r2SCAN + spin-orbit coupling + Boltzmann transport with a constant relaxation time gives Ca4Ni4Ge3 (Cmcm, No. 63) (r2SCAN-relaxed structure, a < b < c) (remark: the same calculation in r2SCAN missed its lab check on Hall coefficients for a constant mean free path; so anisotropic that a polycrystal's value can lie far from the mean) an ordinary weak-field Hall coefficient at 295 K (negative if electron-like) (field along a) of -15.3 ×10⁻¹⁰ m³/C, an ordinary weak-field Hall coefficient at 295 K (negative if electron-like) (field along b) of 1.95 ×10⁻¹⁰ m³/C, an ordinary weak-field Hall coefficient at 295 K (negative if electron-like) (field along c) of 0.982 ×10⁻¹⁰ m³/C and an ordinary weak-field Hall coefficient at 295 K (negative if electron-like) (averaged over directions) of -4.12 ×10⁻¹⁰ m³/C.